First-principles data

| Formula | Symmetry | Functional | Remark | Mixing enthalpy with respect to P42/mnm Ti2N and P42/mnm V2N [meV atom⁻¹] |
|---|---|---|---|---|
| VTi3N2 | Imma, No. 74 | mBEEF | doubtful: it includes the strain energy of another functional's geometry | 0.854 |